- NiSi2 (#225), aluminum dopant on a silicon site: RPBE (remark: not checked against measurements; the real crystal may never be dilute in its defects) ΔEf relative to the most stable Al site (Ni-rich limit set by E_f = 0 for a native defect) 0.00 eV, ΔEf relative to the most stable Al site (Si-rich limit set by E_f = 0 for a native defect) 0.00 eV, formation energy relative to the most stable Al site, at the midpoint of the chemical potential range 0.00 eV
- MoSi2 (#139), aluminum dopant on a silicon site: RPBE (remark: not checked against measurements) ΔEf relative to the most stable Al site (Mo-rich limit set by E_f = 0 for a native defect) 0.00 eV, ΔEf relative to the most stable Al site (Si-rich limit set by E_f = 0 for a native defect) 1.22 eV, formation energy relative to the most stable Al site, at the midpoint of the chemical potential range 0.00 eV